First-principles data

When an adlayer of NH3 on Rh(211) (1.07 nm² cell) is calculated with rev-vdW-DF2 (remark: at best metastable in rev-vdW-DF2), the work function at a coverage of 8.4 per nm² is 2.30 eV, the Δq_Bader per adsorbate (mean, negative for electron gain) at 8.4 nm⁻² is -0.01 e, the work function at a coverage of 9.4 per nm² is 2.37 eV and the Δq_Bader per adsorbate (mean, negative for electron gain) at 9.4 nm⁻² is -0.02 e. We ran RPBE on rescaled PBEsol geometries on an unsupported Ø 0.85 nm nanowire with [0001] axial orientation, made of Co (cobalt) (P6₃/mmc) (22 atoms per unit cell) (remark: this method missed its lab check on elements' work functions) and found that its WF is 4.19 eV. We ran r²SCAN+rVV10 on a coherent epitaxial Au film on Ir(100) (2-ML overlayer) and found that its work function (WF) is 5.26 eV, its shortest interfacial bond length to substrate Ir is 2.88 Å, its net atomic charge from Bader analysis, per first-layer atom is -0.01 e, its surface-layer spin moment per atom, magnitude, from Hirshfeld analysis is 0.00 Bohr magnetons and its d-band center of the top layer relative to the Fermi level is -3.68 eV. When an adlayer of SiH on Si-terminated IrSi(011) (axes b < a < c) (supercell area of 1.57 nm²) is calculated with rev-vdW-DF2 (remark: at best metastable in rev-vdW-DF2; lies above a mixture of thinner and denser layers in rev-vdW-DF2), the work function at a coverage of 11.4 per nm² is 4.40 eV and the Δq_Bader per adsorbate (mean, negative for electron gain) at 11.4 nm⁻² is 0.28 e.